1. Na2HfI6 (R-3), sheet, 1 layer: rev-vdW-DF2 electron affinity χ 4.25 eV
2. Sc6TeO12 (R-3), Ga substituting for Sc, 1 in 12: r2SCAN meta-GGA substitution energy E_sub 5.06 eV
3. Mg8N4H3F (No. 166): DFT (PBEsol) median energy of optical transitions 5.625 eV
4. MnCoNiSe3, P-on-Se substitution (P_Se) (next to 2 Mn and 3 Ni) in a sheet, 1 out of 18: r2SCAN meta-GGA (remark: doubtful: the cells may be in different spin or electronic states, so their differences needn't come from the stated change) a-axis length 3.637 Å, cell parameter along the b axis 10.50 Å, thickness between the outermost atoms 3.402 Å, relative change in area per atom 1.956 %
5. GaAl2PSb2 (No. 1), neutral Al vacancy (V_Al) (site 4 of 4), 24-atom host supercell, chemical potentials taken from the elemental phases: r2SCAN meta-GGA (remark: doubtful) E_f 3.04 eV
6. NaCaInF6 (No. 143): SevenNet-l3i5 (machine-learned potential) V/N 12.1 Å³ per atom
7. MgCdZnTe3 (No. 44), P-on-Te substitution (P_Te) (next to 2 Mg and 2 Zn), 1 out of 15: r2SCAN meta-GGA a-axis length 4.471 Å, cell parameter along the b axis 4.457 Å, lattice parameter c 19.10 Å, average of the 4 shortest interatomic distances from the doping site 2.413 Å, ΔV/V (per-atom volumes) -2.265 %
8. Hf2Al2Si2C5 (No. 160), neutral Al-on-Hf antisite (Al_Hf) (6-fold site), periodic cell with 44 atoms: DFT-LDA DOS near E_F (about ±0.4 eV) 0.141 states/eV per atom
9. ScInZnSe3 (No. 63), (1 1 0)-oriented surface, film thickness 7.5 Å: HSE06 hybrid DFT theoretical E_gap 2.69 eV
10. HfNi3Zn2 (No. 164), In-on-Zn substitution (In_Zn) (next to 3 Hf, 8 Ni and 3 Zn), 1 out of 12: DFT-LDA DOS near E_F (about ±0.4 eV) 0.594 states/eV per atom
11. InGaAs2 (No. 115), neutral Ga vacancy (V_Ga), periodic cell with 32 atoms: HSE06 hybrid DFT theoretical largest gap near E_F 0.500 eV, theoretical HOMO-LUMO gap 0.000 eV [experiment: Ga0.5In0.5As (alloy, F-43m): band gap 0.72 eV (polycrystal, 300 K, direct, n = 5e16 to 2.5e18 cm-3, photoconductivity)]
12. IrIn3 (Pnma), (110) surface, 13.9 Å film: r2SCAN meta-GGA mean nearest-neighbour (NN) spacing 2.730 Å, distance between the top and bottom atomic planes of the slab 12.60 Å, shortest interatomic contact 2.614 Å
13. Sc4RhPd2Ga (No. 166), Ag-on-Pd substitution (Ag_Pd), 1 out of 8: HSE06 hybrid DFT (remark: doubtful: it includes the strain energy of another functional's geometry) substitution energy E_sub 1.51 eV
14. MoW8Ir3Pt3Al9 (No. 1): PET-OMAD-S (machine-learned potential) Voigt–Reuss–Hill shear modulus 84.34 GPa, aggregate Young's modulus Y (VRH) 224.8 GPa, highest zone-center phonon frequency of the computed cell 496.0 cm-1, mixing enthalpy with respect to P3 Mo3IrPtAl3 and P3 W3IrPtAl3 -0.502 meV/atom, VRH Poisson's ratio 0.332, longitudinal wave velocity of the polycrystalline aggregate 4.932 km/s
15. ZrV3N4 (No. 221): r2SCAN meta-GGA V/N 9.7 Å³ per atom
16. V2Pt3Zn (No. 123): PET-OMat-S (machine-learned potential) formation energy -0.57 eV per atom
17. GaAl3N3As (No. 156), (11-20)-oriented surface, film thickness 8.2 Å: r2SCAN+D3(BJ)-ATM ionization energy 4.30 eV
18. NbO (niobium monoxide) (No. 221), Sc-on-Nb substitution (Sc_Nb), 1 out of 12: HSE06 hybrid DFT substitution energy E_sub -1.63 eV
19. BaIrNiZn (No. 160), Au-on-Zn substitution (Au_Zn), 1 out of 8: r2SCAN+rVV10 substitution energy E_sub 0.29 eV
20. Ba2Au3Sn4Ge (No. 115), neutral Sn vacancy (V_Sn) (site 1 of 3), periodic cell with 30 atoms: AM05 DOS near E_F (about ±0.4 eV) 0.389 states/eV per atom
21. Ba4MgCuGe4O14 (No. 81): r2SCAN meta-GGA theoretical E_gap 1.40 eV
22. Sc4FeTe (No. 15), (0 0 1)-oriented surface, film thickness 5.1 Å: r2SCAN meta-GGA DOS near E_F (about ±0.2 eV) 1.063 states/eV per atom
23. Nb6SnPb (No. 200): PET-OMat-S (machine-learned potential) Voigt–Reuss–Hill shear modulus 16.05 GPa, aggregate Young's modulus Y (VRH) 46.37 GPa, highest zone-center phonon frequency of the computed cell 184.2 cm-1, mixing enthalpy with respect to Pm-3n Nb3Sn and Pm-3n Nb3Pb 0.313 meV/atom, VRH Poisson's ratio 0.445, longitudinal wave velocity of the polycrystalline aggregate 4.113 km/s
24. V2S (No. 129), 2D slab, 2-layer-thick film: rVV10 cleavage energy E_cl 0.64 J m⁻²